## bare (100) face of TiN, F atom (bonded to Ti, and to Ti of the surface; one of 4 alike) of intact adsorbed TiF4, at a coverage of 0.86/nm²
r²SCAN ΔSCF on r²SCAN+rVV10 geometries results
remark: its lab check passed, but had no case like this
F 1s core-level binding energy (CLBE, Fermi-level reference, aligned to one measured peak): 685.30 eV

## α-cristobalite SiO₂(101) with a single-silanol density of 4.9 nm⁻², band of the antisymmetric Ge-O stretch of OH bonded to Ge (mixed with the Ge-O stretch of O bonded to Ge and Hf; torsion of OH bonded to Ge; one mode per cell) at the reacting site after the step Ge-O-H* + Hf(NMe2)4 → Ge-O-Hf(NMe2)3* + HNMe2 (earlier: GeCl4 binds at O-H and loses Cl as HCl, then H2O replaces the grafted group's Cl with OH, releasing HCl (three times)), cell area 1.6 nm²
rev-vdW-DF2 results
remark: the product may have lower forms
mean internuclear distance r of the bonds taking part in the stretch: 1.760 Å

## bare zinc-blende ZnS(110), Mo atom (bonded to 2 O and 2 Cl, and to S of the surface) of intact adsorbed MoO2Cl2, coverage 0.82 per nm²
HSE06 ΔSCF on r²SCAN+rVV10 geometries results
remark: not checked against measurements; less sure, as electrons probably drifted into a level that the hole pulls down; less sure for a transition metal in a compound
Mo 3d5/2 core-level shift (CLS) referenced to Mo with 2 O and 2 Cl neighbors in the free MoO₂Cl₂ molecule: -1.98 eV

## amorphous indium-gallium oxide (1:5 In:Ga), O atom (bonded to 1 In and 2 Ga; 2.69 Å from the defect) at an O vacancy holding one H (charge +1; as H on metal; the missing O was bonded to 3 Ga; nearest metals Ga at 1.9 Å, Ga at 2.2 Å, Ga at 2.5 Å, Ga at 3.4 Å and Ga at 3.4 Å)
DFT (r2SCAN) results
remark: not checked against measurements; a learned potential made the glass; includes a lasting rearrangement of the glass; without the cell's charged background, about 0.2 eV higher per unit of positive charge; with the core hole its sign may differ
initial-state O 1s core-level shift (CLS) from the mean O binding energy in the defect-free film: -0.19 eV
O 1s binding energy shift in the initial-state approximation, relative to the same atom without the defect: 0.40 eV

## amorphous indium-zinc oxide (5:1 In:Zn), O atom (bonded to 2 In and 2 Zn; 2.70 Å from the defect) at interstitial H (charge -1; as H on metal; nearest metals In at 1.9 Å, In at 2.0 Å, In at 2.8 Å, Zn at 3.0 Å and In at 3.2 Å)
DFT (r2SCAN) results
remark: such values missed their lab check; a learned potential made the glass; usually not the lowest form at this charge; includes a lasting rearrangement of the glass
C_Q(¹⁷O): -1.64 MHz
EFG asymmetry parameter η: 0.75

## monoclinic HfO2 (P21/c), Al on Hf's site next to S on O's site, charge 0, spin 1/2, on the O site with 3 Hf at a mean 2.08 Å, about C1 symmetry, nucleus: Al with 4 O at 1.76 to 2.09 Å and 1 S at 2.25 Å, part of the defect, 2.25 Å from the atom with the most spin
r²SCAN on HSE06 geometries results
remark: this charge is never the stable one; the isotropic part lacks core polarization
²⁷Al isotropic hyperfine coupling constant: -7.33 MHz
axial part b of the aluminum-27 hyperfine interaction (A∥ = A_iso + 2b): 0.76 MHz

## reaction Sc(Me-amd)Cp2(g) + 3/2 SiH3N(CH3)2(g) → ScSi(s) + 27/4 C2H4(g) + 7/2 HCN(g) + 1/2 SiH4(g), Me-amd: N,N'-dimethylacetamidinate
rev-vdW-DF2 results
remark: this method missed its lab check, putting depositions too far uphill
electronic energy of reaction: 10.32 eV
ΔG_rxn (200 °C, each gas at 1 bar): 3.58 eV
ΔG_rxn (300 °C, each gas at 1 bar): 2.30 eV
ΔG_rxn (400 °C, each gas at 1 bar): 1.03 eV

## baddeleyite (zirconia), Cl(O)-La(Zr), charge +1, spin 1/2, on the O site with 3 Zr at a mean 2.09 Å, about C1 symmetry, nucleus: Zr with 6 O at 2.03 to 2.32 Å and 1 Cl at 2.49 Å, 2.32 Å from the atom with the most spin
r²SCAN on HSE06 geometries results
remark: this charge is never the stable one; the isotropic part lacks core polarization; in a test radical the isotropic part was over 25% off the all-electron value
axial hyperfine parameter b of ⁹¹Zr (defined by A∥ = a + 2b): -0.39 MHz

## rutile-type TiO₂ with 1 P on the Ti sublattice and 1 N on the O sublattice per 16-formula-unit cell, lowest-energy ordering found, stress-free Cm structure, ideal rutile setting with a ≤ b, clamped single-domain response at 0 K
DFT (PBEsol) results
remark: the same calculation in r2SCAN+rVV10 missed its lab check; the rutile cell is partly reconstructed; the rutile cell can't hold a distortion that may lower it; the cell is polar, so this may be a frozen ferroelectric's response; undoped rutile TiO2 comes out much too soft
average static dielectric constant: 117
ε_s along a: 73.0
static dielectric tensor component ε_bb: 80.7
static dielectric constant along c: 199

## HF-mediated Si–O bond scission in the SiO₂ model cluster Si(OH)₃-OSi(OH)₃ in water, 4 additional explicit water molecules, 1 M etchant, associative mechanism
ωB97M-V/SMD//B3LYP-D4 results
remark: this method missed its lab check
Gibbs free energy of the reactant complex relative to the separated reactants at 25 °C: 17.8 kJ mol⁻¹
G(TS1) − G(separated reactants) for Si–F formation at 25 °C: 56.8 kJ mol⁻¹
ΔG(INT1, adduct) at 25 °C relative to separated reactants: 25.9 kJ mol⁻¹
Gibbs free energy change from the isolated reactants to the second transition state (hydrogen transfer) at 25 °C: 32.2 kJ mol⁻¹
Gibbs free energy of the second intermediate (adduct) relative to the separated reactants at 25 °C: 32.0 kJ mol⁻¹
G(TS3, Si-O breaking) − ΣG(isolated reactants) at 25 °C: 34.0 kJ mol⁻¹

## Si dangling bond backed by two Si and one Ge near the interface of the HfO₂/SiO₂ stack on Si₀.₇₅Ge₀.₂₅(001) strained to Si, 0.4 Å into the Si0.75Ge0.25 from interface 1, the upper (001) face of Si0.75Ge0.25 against SiO2, total charge 0, reaction: Si-H + H′2 → Si-H′ + HH′
DFT (r2SCAN) results
remark: one path at one site in one model; more than one step, with one saddle converged; the same calculation in HSE06 missed its lab check
transition-state energy E_TS referenced to the isolated neutral passivated dangling bond and H₂(g): 2.49 eV

## the reaction CHC(C)O* → CCO* + CH* on Ir(100)
r²SCAN+rVV10//rev-vdW-DF2 results
remark: the same calculation in rev-vdW-DF2 missed its lab check
transition-state energy relative to the adsorbed reactant: 0.82 eV

## Ruddlesden-Popper Sr₅Ti₄O₁₃ with 1 K_Sr + 1 Ta_Ti in a supercell of 2 formula units, lowest-energy arrangement found, stress-free, in C2, axes from the undistorted RP structure with a ≤ b
r²SCAN+rVV10 results
remark: this method missed its lab check; the cell is polar, so this may be a frozen ferroelectric's response
soft-mode frequency along the a axis: 92 cm⁻¹
soft-mode frequency (E ∥ b): 93 cm⁻¹
soft phonon frequency for polarization along c: 231 cm⁻¹
soft-mode dielectric strength normalised to the sum over all polar phonons (E ∥ a): 0.20
b-axis soft-mode contribution normalized to the b-axis ionic dielectric constant: 0.15
fraction of the c-axis ionic permittivity due to the soft mode: 0.12

## beta-gallium oxide, Znᵢ center, charge state +2, free-carrier scattering neglected, defect concentration 1 × 10²⁰ cm⁻³, T = 300 K, RTA
r²SCAN + T-matrix and Boltzmann transport results
remark: this method missed its lab check on dopants that give free carriers; the defect's scattering is probably a little low
ν at 50% cumulative κ_L: 1.8 THz
phonon mean free path at 50% cumulative thermal conductivity: 88 nm

## atomic O adsorbed on Mo(110) precovered with 1.1 PhMe per nm², 1.75 nm² cell
optB88-vdW//rev-vdW-DF2 results
remark: the same calculation in rev-vdW-DF2 missed its lab check on clean surfaces; the clean surface's cell may differ in width
change in E_ads with respect to the pristine surface (positive = less strongly bound): 0.00 eV

## Al₃Hf (#139), Hfᵢ center, D0_22 structure
RPBE results
remark: the same calculation in r2SCAN missed its lab check on diffusion in compounds; its lowest form is Hf on Al's site plus Al interstitial; a lower path may exist
migration barrier in the basal plane: 1.41 eV
E_a for diffusion in the a–b plane, formation energy included, stoichiometric material at 300 °C: 3.28 eV
diffusion barrier within the basal plane with the lowest metastable state along the pathway as the energy zero: 0.70 eV
E_m along c: 2.52 eV
activation energy for diffusion along c (formation + migration), stoichiometric crystal at 300 °C: 4.39 eV
c-direction migration barrier E_m (reference: lowest metastable intermediate on the path): 2.42 eV

## clean (101̄0) surface of AlN, neutral Sb atom on N's site, 1.23 nm² surface cell
r²SCAN+rVV10 results
remark: this method missed its lab check; includes a rearrangement of the surface
ΔE_seg from layer 6 to the surface layer, negative when the atom prefers the surface layer: -6.98 eV
segregation energy from the sixth atomic layer to the second atomic layer, negative if favourable: -4.86 eV
E_seg(6→3), negative = favourable: -0.88 eV
fourth-layer segregation energy, referenced to the sixth layer, negative if favourable: -0.28 eV

## amorphous 3:2:1 indium-gallium-zinc oxide, O atom (bonded to 2 In, 1 Ga and 1 Zn; 3.76 Å from the defect) at interstitial H (charge -1; as a hydroxyl; nearest metals Ga at 2.4 Å, In at 2.7 Å, Ga at 2.8 Å, Ga at 3.0 Å and Ga at 3.0 Å)
DFT (r2SCAN) results
remark: such values missed their lab check; a learned potential made the glass; metals trap two of the electrons, and in HSE06 such forms are almost never as stable as charge +1
C_Q(¹⁷O): 2.71 MHz
EFG asymmetry parameter η: 0.89

## a single Mg adatom at an A step (with a square microfacet) of Zn(0001)
transition-state theory on r²SCAN+rVV10 results
remark: this method missed its lab check on barriers
edge-diffusion jump rate per path along the base of the step at 25 °C: 6e+10 s⁻¹
edge-diffusion jump rate per path along the base of the step at 100 °C: 1.3e+11 s⁻¹

## splitting of surface-bound AlI₃ into adsorbed AlI₂ and one iodine adatom on the aluminum-terminated (110) face of Al₃Ti precovered with 8.6 bromine atoms per square nanometer, surface cell area 1.4 nm²
optB88-vdW//rev-vdW-DF2 results
remark: the same calculation in rev-vdW-DF2 missed its lab check on clean surfaces' barriers; the surface itself rearranges; the layer rearranges into a lower form than its reference; an adsorbed state may be short-lived; it may split as it lands; the layer has a lower arrangement that the search missed; counts from the reactant's rearranged layer; the top may be too high, as its layer is in a higher form than the reactant's; may include a further rebuilding of the surface
transition-state energy relative to the adsorbed reactant: 1.64 eV

## V on Zr's site in amorphous ZrB2, mean over sites
RPBE on r²SCAN geometries results
remark: not checked against measurements; a learned potential made the glass; sites were chosen for an easy hop of the host's atom
E_m (hop into adjacent Zr vacancy): 1.55 eV

## ordered Hf₀.₅Zr₀.₅O₂ (#7), Ta(Hf)-Hᵢ, M_tot = 1 μ_B at q = +1, M_tot = 0 μ_B at q = 0, metastable state at q = +1
DD-r²SCAN results
remark: one charge is never the lowest (negative U); a lower electronic state was found; the host also self-traps holes; such values missed their lab check
vertical optical emission energy, defect to valence band, charge 0 before capture: 0.93 eV

## amorphous 1:1:2 indium-gallium-zinc oxide, O atom (bonded to 4 Zn; 3.70 Å from the defect) at an O vacancy with one H 3.7 Å away (charge -1; as H on metal; the missing O was bonded to 2 Ga and 1 Zn; the metals nearest to the vacant site are Zn at 1.4 Å, In at 1.9 Å, Zn at 2.3 Å, Ga at 3.0 Å and Zn at 3.3 Å)
LAK on r²SCAN geometries results
remark: such values missed their lab check; a learned potential made the glass; metals trap two of the electrons, and in HSE06 such forms are almost never as stable as charge +1
C_Q(¹⁷O): 1.10 MHz

## amorphous 1:4:1 indium-gallium-zinc oxide, O atom (bonded to 1 In and 2 Ga; 3.57 Å from the defect) at interstitial H (charge -1; as a hydroxyl; nearest metals Zn at 2.4 Å, Ga at 2.5 Å, Zn at 2.6 Å, Ga at 2.6 Å and In at 3.1 Å)
DFT (r2SCAN) results
remark: not checked against measurements; a learned potential made the glass; metals trap two of the electrons, and in HSE06 such forms are almost never as stable as charge +1; includes a lasting rearrangement of the glass; without the cell's charged background, about 0.2 eV higher per unit of positive charge; with the core hole its sign may differ
initial-state O 1s core-level shift (CLS) from the mean O binding energy in the defect-free film: -0.30 eV
O 1s binding energy shift in the initial-state approximation, relative to the same atom without the defect: 0.01 eV